compound & space group & method & result \\
\hline
AcAlNpO6 & P312 & r2SCAN+U & spin splitting between the valence band edges 0.15 eV; opposite-spin CBM relative to the overall CBM 0.20 eV \\
RhSi4 & P3121 & r2SCAN meta-GGA & V$_{zz}$ at the Rh nucleus -1.44 ×10²¹ V/m²; asymmetry parameter of the electric field gradient at Rh 0.89 \\
MgMnTi(PO$_4$)$_3$ & #9 & r2SCAN+U & B/G ratio 2.81; P-wave velocity V$_P$ 7.88 km/s; v$_t$ 3.87 km/s; average sound speed v$_{avg}$ 4.35 km/s; Debye characteristic temperature 565 K; lower limit of lattice thermal conductivity 1.7 W/(m K) \\
CaAu$_4$ZnAl$_2$ & #166 & r2SCAN meta-GGA & volume per atom 18.7 Å^3/atom \\